GLLB-SC predicts that ordered SrSe0.25Te0.75 (No. 65) (uniaxially strained by +2.4% along [100]) has a hole mass (harmonic mean over directions) of 0.480 m_e.

vdW-DF-C09 gives wolframite-type scandium tantalate (+2.4% strain along [010], no Poisson relaxation) a hole mass (harmonic mean over directions) of 3.073 m_e.